Computed values

| Formula | Space group | Case | Functional | Remark | Result |
|---|---|---|---|---|---|
| K6ZnSe4 | P63mc | +1.5% biaxial strain in the (0001) plane | r2SCAN | - | out-of-plane strain ε⊥ for the (0001) orientation -1.518 % |
| Hf₂Zr₃O₁₀ | I4/mmm | biaxial ε∥ = -1%, (001) plane | PBE | - | hole effective mass mh* harmonically averaged over directions 0.743 m₀; E(ε) − E(0) 4.499 meV atom⁻¹; average in-plane normal stress (+ tensile, − compressive) -6.202 GPa |
| NaAg4I5 | C2/m | - | PET-MAD-S 1.6 (machine-learned potential) | - | mean atomic volume 29.8 Å³ per atom |
| layered perovskite Sr2RuO4 | I4/mmm | +3% biaxial strain in the (100) plane | PW91 | - | DOS within ~0.2 eV of EF 0.474 states/eV per atom |
| AgLiSb2F12 | R-3m | at 5 GPa | PBEsol | - | mean atomic volume 15.5 Å³ per atom |
| FePtPdNi | R3m | - | EAM (force field) | - | elastic stiffness constant C44 50.85 GPa; polycrystalline Poisson's ratio ν (Hill average) 0.357; isotropic aggregate VP 4.365 km s⁻¹; shear sound speed (polycrystalline) 2.058 km s⁻¹; elastic Debye temperature θD 292.6 K |
| Hf₂Sn₂S₇Se | Cm | - | PBE | - | electron effective mass 0.20 m₀ |
| CoNiGeSi | P2₁ | +1.2% uniaxial deformation along [010] | PBE | - | computed bandgap energy 0.00 eV |
| MgMo₄Al | C2/m | biaxial ε∥ = -2.4%, (001) plane | PET-OMat-S (machine-learned potential) | - | mean atomic volume 15.9 Å³ per atom |
| AgScSe₂ | I4₁/amd | - | PBEsol | doubtful: it includes the strain energy of another functional's geometry | structural energy difference relative to the P4/mmm form -55.64 meV atom⁻¹ |
| In3P2As | P3m1 | - | HSE06@PBE | - | computed minimum direct band gap 0.898 eV |
| VWO₅ | Amm2 | - | PET-OMat-S (machine-learned potential) | - | mean atomic volume 13.3 Å³ per atom |
| MgZn₃S₄ | P4̄3m | - | PET-MAD-S 1.6 (machine-learned potential) | - | mean atomic volume 20.3 Å³ per atom |
| BaRhAgAs₂ | I4̄m2 | - | SCAN | - | DOS within ~0.2 eV of EF 0.663 states/eV per atom |
| Al₅InWO₁₂ | P1 | - | PBE | - | heat of formation -2.52 eV/atom |
| TiIrRu₂Si₄ | Pm | - | SevenNet-l3i5 (machine-learned potential) | - | lowest Γ-point phonon frequency excluding acoustic modes (imaginary reported as negative) 102.0 cm^-1 |